baddeleyite-type hafnium dioxide, substitutional tellurium impurity at the oxygen site (Te_O), on the O site with 3 Hf neighbours at a mean 2.08 Å, net spin 1 μB at charge +1 and 0 μB at charge 0
functional: HISS
remark: it has rearranged away from the named sites; one charge is never the lowest (negative U); such values missed their lab check
Eem for electron capture at q = +1 (vertical, if radiative): 2.20 eV
vertical defect-to-conduction-band transition energy, initial charge 0: 4.44 eV

β-trisilicon tetranitride, silicon monovacancy (V_Si), net spin 2 μB at charge 0 and 1 μB at charge -1
functional: HSE06
remark: such energies were too low in their lab check
Eem for electron capture at q = 0 (vertical, if radiative): 3.73 eV
vertical defect-to-conduction-band transition energy, initial charge -1: 5.35 eV
vertical transition energy for radiative hole capture, initial charge state -1: 0.42 eV
E_opt (vertical), hole photoionization to the valence band from charge 0: 2.04 eV

alpha-quartz silicon dioxide (P3₂21), substitutional aluminum impurity at the silicon site (Al_Si), net spin 1 μB at charge 0 and 0 μB at charge -1
functional: HSE06
remark: such energies were too low in their lab check
Eem for electron capture at q = 0 (vertical, if radiative): 5.18 eV
vertical defect-to-conduction-band transition energy, initial charge -1: 7.25 eV
vertical transition energy for radiative hole capture, initial charge state -1: 0.57 eV
E_opt (vertical), hole photoionization to the valence band from charge 0: 2.64 eV

diamond cubic Si (Fd-3m), S on Si's site next to interstitial Ni, net spin 0 μB at charge 0 and 1 μB at charge -1, in a metastable form at charge 0
functional: HISS
remark: it has rearranged away from the named sites; such values missed their lab check
Eem for electron capture at q = 0 (vertical, if radiative): 0.40 eV
vertical defect-to-conduction-band transition energy, initial charge -1: 0.67 eV
vertical transition energy for radiative hole capture, initial charge state -1: 0.76 eV
E_opt (vertical), hole photoionization to the valence band from charge 0: 1.02 eV